HSE06 on r2SCAN geometries predicts that an In atom (neighbours O at 2.10, 2.12, 2.13, 2.16, 2.23 and 2.42 Å; nearest metal In at 3.08 Å; 6.12 Å from the defect) at an O vacancy (charge +1; the missing O was bonded to 1 In and 2 Ga; nearest metals Ga at 1.7 Å, In at 1.9 Å, Ga at 2.3 Å, In at 2.7 Å and Ga at 3.5 Å) in amorphous ternary oxide containing indium and gallium in a mole ratio of 1 to 2 (remark: a learned potential made the glass; this form is never the stable one in HSE06) has a net s spin on the atom (in its PAW sphere) of 0.003 electrons, a net p spin on the atom (in its PAW sphere) of 0.001 electrons and a net d spin on the atom (in its PAW sphere) of 0.000 electrons. HSE06 on r2SCAN geometries predicts that an O atom (neighbours Ga at 1.87 Å (which has 5 O), Zn at 2.03 Å (4 O), In at 2.13 Å (5 O); 3.3 Å from the defect) at an O vacancy (charge +1; the missing O was bonded to 3 In and 1 Zn; nearest metals In at 2.1 Å, In at 2.3 Å, In at 2.4 Å, Zn at 2.4 Å and Zn at 3.0 Å) in InGaZnO4 (amorphous) (remark: a learned potential made the glass; it may ionize in a larger cell; this form is never the stable one in HSE06) has a net s spin on the atom (in its PAW sphere) of 0.005 electrons and a net p spin on the atom (in its PAW sphere) of 0.057 electrons. r²SCAN gives an O atom (neighbours Ga at 2.00 Å (which has 4 O), Ga at 2.12 Å (5 O), In at 2.21 Å (5 O), In at 2.32 Å (6 O); 2.07 Å from the defect) at an O vacancy (charge +1; the missing O was bonded to 3 In and 1 Ga; nearest metals Ga at 2.1 Å, In at 2.1 Å, In at 2.3 Å, In at 2.5 Å and Ga at 3.3 Å) in amorphous ternary oxide containing indium and gallium in a mole ratio of 1 to 1 (remark: a learned potential made the glass; this form is never the stable one in HSE06) a net s spin on the atom (in its PAW sphere) of 0.007 electrons and a net p spin on the atom (in its PAW sphere) of 0.042 electrons. HSE06 on r2SCAN geometries predicts that an O atom (neighbours Ga at 1.89 Å (which has 4 O), Zn at 1.97 Å (3 O), Zn at 2.13 Å (4 O), In at 2.60 Å (6 O); 3.42 Å from the defect) at an O vacancy (charge +1; the missing O was bonded to 1 In, 1 Ga and 2 Zn; nearest metals Zn at 1.9 Å, Zn at 1.9 Å, In at 2.2 Å, Ga at 2.9 Å and Ga at 3.6 Å) in amorphous 1:1:2 indium-gallium-zinc oxide (remark: a learned potential made the glass; it may ionize in a larger cell; this form is never the stable one in HSE06) has a net s spin on the atom (in its PAW sphere) of 0.004 electrons and a net p spin on the atom (in its PAW sphere) of 0.037 electrons. LAK on r2SCAN geometries predicts that an O atom (neighbours Zn at 1.88 Å (which has 3 O), Zn at 2.01 Å (5 O), Zn at 2.12 Å (4 O), In at 2.16 Å (5 O); 2.63 Å from the defect) at interstitial H (charge 0; as H on metal; nearest metals Zn at 1.7 Å, In at 2.2 Å, Zn at 2.3 Å, Zn at 2.7 Å and In at 3.2 Å) in amorphous In-Zn oxide (In:Zn = 1:2) (remark: a learned potential made the glass; the structure isn't a minimum in HSE06; this form is never the stable one in HSE06) has a net s spin on the atom (in its PAW sphere) of 0.002 electrons and a net p spin on the atom (in its PAW sphere) of 0.110 electrons. r²SCAN gives an In atom (neighbours O at 2.04, 2.14, 2.22 and 2.23 Å; nearest metal Ga at 3.17 Å; 1.97 Å from the defect) with the most spin in its sphere at an O vacancy (charge +1; the missing O was bonded to 4 In; nearest metals In at 2.0 Å, In at 2.3 Å, In at 2.6 Å, In at 3.4 Å and In at 3.9 Å) in amorphous In-Ga oxide (In:Ga = 3:1) (remark: a learned potential made the glass; it may ionize in a larger cell; this form is never the stable one in HSE06) a net s spin on the atom (in its PAW sphere) of 0.067 electrons, a net p spin on the atom (in its PAW sphere) of 0.059 electrons and a net d spin on the atom (in its PAW sphere) of 0.009 electrons. LAK on r2SCAN geometries predicts that a Zn atom (neighbours O at 1.97, 2.02, 2.02 and 2.22 Å; H at 1.67 Å; nearest metal Zn at 2.86 Å; 1.67 Å from the defect) at interstitial H (charge 0; as H on metal; nearest metals Zn at 1.7 Å, Zn at 1.7 Å, Zn at 2.6 Å, Zn at 2.8 Å and Zn at 2.9 Å) in amorphous ternary oxide containing indium and zinc in a mole ratio of 1 to 5 (remark: a learned potential made the glass; this form is never the stable one in HSE06) has a net s spin on the atom (in its PAW sphere) of -0.009 electrons, a net p spin on the atom (in its PAW sphere) of 0.004 electrons and a net d spin on the atom (in its PAW sphere) of 0.083 electrons. HSE06 on r2SCAN geometries gives an O atom (neighbours Ga at 1.84 Å (which has 3 O), Ga at 1.93 Å (5 O), Zn at 2.09 Å (4 O); 3.57 Å from the defect) at an O vacancy (charge +1; the missing O was bonded to 2 Ga and 2 Zn; nearest metals Ga at 2.2 Å, Ga at 2.3 Å, Zn at 2.4 Å, Zn at 2.6 Å and Ga at 3.5 Å) in amorphous ternary oxide containing gallium and zinc in a mole ratio of 2 to 1 (remark: a learned potential made the glass; this form is never the stable one in HSE06) a net s spin on the atom (in its PAW sphere) of 0.007 electrons and a net p spin on the atom (in its PAW sphere) of 0.101 electrons. HSE06 on r2SCAN geometries predicts that an In atom (neighbours O at 2.15, 2.16, 2.18, 2.26, 2.28 and 2.31 Å; nearest metal In at 3.14 Å; 2.4 Å from the defect) at an O vacancy holding one H (charge 0; as H on metal; the missing O was bonded to 1 In and 2 Ga; nearest metals In at 1.9 Å, Zn at 2.0 Å, In at 2.4 Å, In at 2.5 Å and Ga at 3.4 Å) in amorphous 4:1:1 indium-gallium-zinc oxide (remark: a learned potential made the glass; the structure isn't a minimum in HSE06; this form is never the stable one in HSE06) has a net s spin on the atom (in its PAW sphere) of -0.001 electrons, a net p spin on the atom (in its PAW sphere) of -0.001 electrons and a net d spin on the atom (in its PAW sphere) of 0.001 electrons. r²SCAN gives an H atom (neighbours Zn at 1.66 Å (which has 3 O), Zn at 1.72 Å (3 O); nearest O at 2.69 and 2.71 Å) at an O vacancy holding one H (charge 0; as H on metal; the missing O was bonded to 5 Zn; nearest metals Zn at 2.0 Å, Zn at 2.2 Å, Zn at 2.2 Å, Zn at 2.4 Å and Zn at 2.4 Å) in amorphous Ga-Zn oxide (Ga:Zn = 1:5) (remark: a learned potential made the glass; it may ionize in a larger cell; this form is never the stable one in HSE06) a net s spin on the atom (in its PAW sphere) of 0.013 electrons. LAK on r2SCAN geometries gives a Ga atom (neighbours O at 1.84, 1.85, 1.87 and 1.89 Å; nearest metal Ga at 2.93 Å; 4.32 Å from the defect) at an O vacancy (charge +1; the missing O was bonded to 3 Ga; nearest metals Ga at 1.7 Å, Ga at 2.1 Å, Ga at 2.4 Å, Ga at 3.2 Å and Ga at 3.4 Å) in amorphous Ga2O3 (remark: a learned potential made the glass; this form is never the stable one in HSE06) a net s spin on the atom (in its PAW sphere) of 0.003 electrons, a net p spin on the atom (in its PAW sphere) of 0.002 electrons and a net d spin on the atom (in its PAW sphere) of 0.000 electrons. HSE06 on r2SCAN geometries predicts that a Ga atom (neighbours O at 1.80, 1.84 and 1.86 Å; nearest metal Zn at 2.84 Å; 2.02 Å from the defect) with the most spin in its sphere at an O vacancy (charge +1; the missing O was bonded to 2 Ga and 2 Zn; nearest metals Zn at 1.9 Å, Ga at 2.0 Å, Ga at 2.5 Å, Zn at 2.6 Å and Zn at 3.1 Å) in amorphous Ga-Zn oxide (Ga:Zn = 1:1) (remark: a learned potential made the glass; this form is never the stable one in HSE06) has a net s spin on the atom (in its PAW sphere) of 0.046 electrons, a net p spin on the atom (in its PAW sphere) of 0.073 electrons and a net d spin on the atom (in its PAW sphere) of 0.017 electrons. HSE06 on r2SCAN geometries predicts that a Ga atom (neighbours O at 1.85, 1.86 and 1.91 Å; H at 1.58 Å; nearest metal In at 2.99 Å; 1.58 Å from the defect) at an O vacancy holding two H (charge +1; as one H on metal and a hydroxyl; the missing O was bonded to 2 In and 1 Ga; nearest metals Ga at 1.9 Å, In at 2.4 Å, In at 2.5 Å, Zn at 3.2 Å and Zn at 3.7 Å) in amorphous 5:1:6 indium-gallium-zinc oxide (remark: a learned potential made the glass; this form is never the stable one in HSE06) has a net s spin on the atom (in its PAW sphere) of 0.012 electrons, a net p spin on the atom (in its PAW sphere) of 0.014 electrons and a net d spin on the atom (in its PAW sphere) of 0.002 electrons. LAK on r2SCAN geometries predicts that an In atom (neighbours O at 2.06, 2.08, 2.11 and 2.39 Å; nearest metal Ga at 2.97 Å; 5.2 Å from the defect) at an O vacancy holding one H (charge 0; as H on metal; the missing O was bonded to 3 Ga; nearest metals Ga at 1.8 Å, Ga at 1.8 Å, Ga at 2.4 Å, Ga at 3.4 Å and Ga at 3.5 Å) in amorphous In-Ga oxide (In:Ga = 1:5) (remark: a learned potential made the glass; this form is never the stable one in HSE06) has a net s spin on the atom (in its PAW sphere) of 0.058 electrons, a net p spin on the atom (in its PAW sphere) of 0.057 electrons and a net d spin on the atom (in its PAW sphere) of 0.009 electrons. HSE06 on r2SCAN geometries predicts that an In atom (neighbours O at 2.13, 2.16, 2.28, 2.29 and 2.39 Å; nearest metal Ga at 3.21 Å; 1.94 Å from the defect) with the most spin in its sphere at an O vacancy (charge +1; the missing O was bonded to 3 In and 1 Ga; nearest metals In at 1.9 Å, In at 2.0 Å, Ga at 2.4 Å, In at 2.8 Å and Zn at 3.3 Å) in amorphous 2:1:1 indium-gallium-zinc oxide (remark: a learned potential made the glass; it may ionize in a larger cell; this form is never the stable one in HSE06) has a net s spin on the atom (in its PAW sphere) of 0.151 electrons, a net p spin on the atom (in its PAW sphere) of 0.062 electrons and a net d spin on the atom (in its PAW sphere) of 0.004 electrons. LAK on r2SCAN geometries gives an In atom (neighbours O at 2.10, 2.17, 2.17, 2.25, 2.28 and 2.38 Å; nearest metal Ga at 3.05 Å; 4.31 Å from the defect) at an O vacancy (charge +1; the missing O was bonded to 1 In and 2 Ga; nearest metals Ga at 1.6 Å, Ga at 2.8 Å, In at 2.8 Å, In at 2.9 Å and Zn at 3.2 Å) in amorphous 1:2:1 indium-gallium-zinc oxide (remark: a learned potential made the glass; this form is never the stable one in HSE06) a net s spin on the atom (in its PAW sphere) of 0.004 electrons, a net p spin on the atom (in its PAW sphere) of 0.000 electrons and a net d spin on the atom (in its PAW sphere) of 0.000 electrons. LAK on r2SCAN geometries gives a Ga atom (neighbours O at 1.85, 1.87, 1.93 and 1.96 Å; nearest metal Ga at 2.85 Å; 2.28 Å from the defect) at an O vacancy holding one H (charge 0; as H on metal; the missing O was bonded to 3 Ga; nearest metals Ga at 1.7 Å, Ga at 2.2 Å, Ga at 2.3 Å, Zn at 3.2 Å and Ga at 3.5 Å) in amorphous Ga-Zn oxide (Ga:Zn = 5:1) (remark: a learned potential made the glass; this form is never the stable one in HSE06) a net s spin on the atom (in its PAW sphere) of 0.014 electrons, a net p spin on the atom (in its PAW sphere) of 0.021 electrons and a net d spin on the atom (in its PAW sphere) of 0.012 electrons. r²SCAN gives an O atom (neighbours Zn at 1.94 Å (which has 3 O), Zn at 1.94 Å (4 O), Zn at 2.01 Å (5 O), Zn at 2.18 Å (5 O); 2.71 Å from the defect) at an O vacancy holding two H (charge +1; as two H on metals; the missing O was bonded to 1 In and 3 Zn; nearest metals Zn at 1.9 Å, Zn at 2.1 Å, Zn at 2.2 Å, In at 2.4 Å and Zn at 3.0 Å) in amorphous ternary oxide containing indium and zinc in a mole ratio of 1 to 3 (remark: a learned potential made the glass; the structure isn't a minimum in HSE06; this form is never the stable one in HSE06) a net s spin on the atom (in its PAW sphere) of 0.001 electrons and a net p spin on the atom (in its PAW sphere) of 0.064 electrons. LAK on r2SCAN geometries gives an O atom (neighbours Ga at 1.82 Å (which has 3 O), In at 2.12 Å (5 O), In at 2.24 Å (6 O); 2.9 Å from the defect) at an O vacancy (charge +1; the missing O was bonded to 1 In and 2 Ga; nearest metals Ga at 1.8 Å, Ga at 2.1 Å, In at 2.6 Å, Ga at 3.3 Å and Zn at 3.6 Å) in amorphous 3:2:1 indium-gallium-zinc oxide (remark: a learned potential made the glass; it may ionize in a larger cell; this form is never the stable one in HSE06) a net s spin on the atom (in its PAW sphere) of 0.006 electrons and a net p spin on the atom (in its PAW sphere) of 0.062 electrons. HSE06 on r2SCAN geometries predicts that a Ga atom (neighbours O at 1.89, 1.90 and 1.91 Å; nearest metal Zn at 3.02 Å; 1.78 Å from the defect) with the most spin in its sphere at an O vacancy (charge +1; the missing O was bonded to 3 In and 1 Ga; nearest metals Ga at 1.8 Å, In at 2.4 Å, In at 2.4 Å, In at 2.5 Å and Ga at 3.6 Å) in amorphous 2:1:2 indium-gallium-zinc oxide (remark: a learned potential made the glass; this form is never the stable one in HSE06) has a net s spin on the atom (in its PAW sphere) of 0.123 electrons, a net p spin on the atom (in its PAW sphere) of 0.113 electrons and a net d spin on the atom (in its PAW sphere) of 0.005 electrons. HSE06 on r2SCAN geometries gives an In atom (neighbours O at 2.00, 2.10, 2.20, 2.22 and 2.30 Å; nearest metal In at 3.18 Å; 2.34 Å from the defect) at an O vacancy (charge +1; the missing O was bonded to 3 In and 1 Ga; nearest metals Ga at 1.9 Å, In at 2.3 Å, In at 2.5 Å, In at 2.8 Å and In at 3.5 Å) in amorphous 10:1:1 indium-gallium-zinc oxide (remark: a learned potential made the glass; this form is never the stable one in HSE06) a net s spin on the atom (in its PAW sphere) of 0.007 electrons, a net p spin on the atom (in its PAW sphere) of 0.015 electrons and a net d spin on the atom (in its PAW sphere) of 0.008 electrons. LAK on r2SCAN geometries gives an In atom (neighbours O at 2.02, 2.11, 2.20 and 2.22 Å; nearest metal Zn at 2.77 Å; 1.6 Å from the defect) with the most spin in its sphere at an O vacancy (charge +1; the missing O was bonded to 2 In and 1 Zn; nearest metals In at 1.6 Å, Zn at 2.1 Å, In at 2.5 Å, In at 2.6 Å and Zn at 2.7 Å) in amorphous ternary oxide containing indium and zinc in a mole ratio of 5 to 1 (remark: a learned potential made the glass; it may ionize in a larger cell; this form is never the stable one in HSE06) a net s spin on the atom (in its PAW sphere) of 0.063 electrons, a net p spin on the atom (in its PAW sphere) of 0.056 electrons and a net d spin on the atom (in its PAW sphere) of 0.005 electrons. HSE06 on r2SCAN geometries predicts that an In atom (neighbours O at 2.04, 2.17, 2.25 and 2.40 Å; nearest metal Zn at 3.09 Å; 1.6 Å from the defect) with the most spin in its sphere at an O vacancy (charge +1; the missing O was bonded to 2 In and 1 Ga; nearest metals In at 1.6 Å, In at 2.3 Å, Ga at 2.8 Å, Zn at 3.3 Å and Ga at 3.4 Å) in amorphous 1:3:2 indium-gallium-zinc oxide (remark: a learned potential made the glass; this form is never the stable one in HSE06) has a net s spin on the atom (in its PAW sphere) of 0.161 electrons, a net p spin on the atom (in its PAW sphere) of 0.091 electrons and a net d spin on the atom (in its PAW sphere) of 0.004 electrons. LAK on r2SCAN geometries gives a Zn atom (neighbours O at 1.87, 1.94 and 2.00 Å; nearest metal In at 2.96 Å; 2.36 Å from the defect) at an O vacancy holding one H (charge 0; as H on metal; the missing O was bonded to 3 In; nearest metals In at 1.7 Å, Zn at 2.4 Å, In at 2.5 Å, Zn at 2.5 Å and Zn at 3.2 Å) in amorphous In-Zn oxide (In:Zn = 2:1) (remark: a learned potential made the glass; the structure isn't a minimum in HSE06; it may ionize in a larger cell; this form is never the stable one in HSE06) a net s spin on the atom (in its PAW sphere) of -0.004 electrons, a net p spin on the atom (in its PAW sphere) of 0.009 electrons and a net d spin on the atom (in its PAW sphere) of 0.019 electrons.